| formula | symmetry | functional | remark | atomic volume [Å³ per atom] |
|---|---|---|---|---|
| Cd$_3$MgTe$_4$ | P-43m | LDA | - | 32.5 |
| HfMoZnZr | F-43m | r²SCAN | - | 18.3 |
| ScAlSe3 | Cmc21 | PET-MAD-S 1.6+D3(BJ) (machine-learned potential) | - | 23.5 |
| half-Heusler AsIrTi | F-43m | r²SCAN+SOC | - | 17.1 |
| InTeS2 | R-3m | r²SCAN+D3(BJ)-ATM | - | 25.2 |
| CsICl6 | R-3m | LDA | - | 28.7 |
| FSiSr | C2/m | r²SCAN | - | 20.1 |
| KO$_6$RuTe | P312 | r²SCAN | not the ground state | 15.5 |
| BrI$_3$Nb | C2/m | rVV10 | - | 34.5 |
| ClH$_2$La | C2/m | HSE06+D3 | - | 17.4 |
| Au$_6$BaCaMg$_4$ | I4/mmm | r²SCAN | - | 20.7 |
| AsBa$_2$GePt$_6$ | R-3m | r²SCAN | - | 21.7 |
| NbRuTa$_2$ | Fm-3m | SevenNet-0 (machine-learned potential) | - | 16.9 |
| As$_2$SiTi$_3$Zr$_3$ | P-62m | MACE-MPA-0 (machine-learned potential) | - | 17.5 |
| indium arsenate | I4$_1$/amd | GGA-PBEsol | - | 12.3 |
| Co$_2$Cu$_3$Ni$_2$ | R-3m | SevenNet-0 (machine-learned potential) | - | 11.2 |